Calculations on NiBa4SbO8 [Cmmm] with r2SCAN+U shifted to the HSE06 gap yield a refractive index at 589 nm (along a) of 2.21, a refractive index at 589 nm (along b) of 2.81 and a refractive index at 589 nm (along c) of 2.23. With r2SCAN shifted to the HSE06 gap, we obtain for OsK4O5 [C2] a refractive index at 589 nm (along b) of 1.80, a refractive index at 589 nm (at 65° from a) of 1.86 and a refractive index at 589 nm (at 24° from c) of 2.02. With r2SCAN shifted to the HSE06 gap, we obtain for ZrTlFr2OF5 [I4mm] a refractive index at 589 nm (across c) of 1.68 and a refractive index at 589 nm (along c) of 1.79. With r2SCAN+rVV10 shifted to the HSE06 gap, we obtain for Au2LiBr5 [P1] a refractive index at 589 nm (at 42° from b) of 1.46, a refractive index at 589 nm (nearly perpendicular to the bc plane) of 2.00 and a refractive index at 589 nm (at 28° from c) of 2.99. With r2SCAN shifted to the HSE06 gap, we obtain for K2C3O5N4 [P21/c] a refractive index at 589 nm (at 29° from c) of 1.53, a refractive index at 589 nm (along b) of 2.14 and a refractive index at 589 nm (at 46° from a) of 2.64. Calculations on FeCs2Te2 [Ibam] with r2SCAN+rVV10 shifted to the HSE06 gap yield a refractive index at 589 nm (along a) of 2.14, a refractive index at 589 nm (along b) of 2.16 and a refractive index at 589 nm (along c) of 3.06. With r2SCAN+rVV10 shifted to the HSE06 gap, we obtain for FrK2Ag3Bi2 [R-3m] a refractive index at 589 nm (across c) of 3.97 and a refractive index at 589 nm (along c) of 5.16. Calculations on Ag8SiSe6 [Pmn21] with r2SCAN shifted to the HSE06 gap yield a refractive index at 589 nm (along a) of 3.16, a refractive index at 589 nm (along b) of 3.10 and a refractive index at 589 nm (along c) of 3.09. Calculations on ReTlKF6 [P-31c] with r2SCAN shifted to the HSE06 gap yield a refractive index at 589 nm (across c) of 1.60 and a refractive index at 589 nm (along c) of 1.58. With r2SCAN shifted to the HSE06 gap, we obtain for Rb3As5O9 [P31m] a refractive index at 589 nm (across c) of 1.79 and a refractive index at 589 nm (along c) of 1.74. Calculations on hexagonal barium titanium oxide with r2SCAN shifted to the HSE06 gap yield a refractive index at 589 nm (across c) of 2.30 and a refractive index at 589 nm (along c) of 2.33. In the lab, it shows a refractive index of 2.2 (hexagonal, mean index). With r2SCAN+U shifted to the HSE06 gap, we obtain for chromium trifluoride [Pnma] a refractive index at 589 nm (along a) of 1.60, a refractive index at 589 nm (along b) of 1.60 and a refractive index at 589 nm (along c) of 1.59. Experimentally, CrF3 (R-3c) has a refractive index of 1.568 (at 589 nm, in the basal plane) and a refractive index of 1.582 (at 589 nm, along c). Calculations on BaNiP2O7 [P-1] with r2SCAN+U shifted to the HSE06 gap yield a refractive index at 589 nm (at 6° from b) of 1.69, a refractive index at 589 nm (at 19° from c) of 1.70 and a refractive index at 589 nm (at 23° from a) of 1.71. Calculations on Cs2Pb2BrCl5 [Amm2] with r2SCAN shifted to the HSE06 gap+SOC yield a refractive index at 589 nm (along a) of 2.16, a refractive index at 589 nm (along b) of 2.20 and a refractive index at 589 nm (along c) of 2.07. Calculations on VSn2TlBr8 [P-1] with r2SCAN+U+rVV10 shifted to the HSE06 gap yield a refractive index at 589 nm (at 39° from a) of 2.24, a refractive index at 589 nm (at 21° from c) of 2.37 and a refractive index at 589 nm (at 30° from b) of 2.46. With r2SCAN+rVV10 shifted to the HSE06 gap, we obtain for NpSc2Rb3S6 [C2/m] a refractive index at 589 nm (perpendicular to the ab plane) of 2.27, a refractive index at 589 nm (along b) of 2.65 and a refractive index at 589 nm (along a) of 2.96.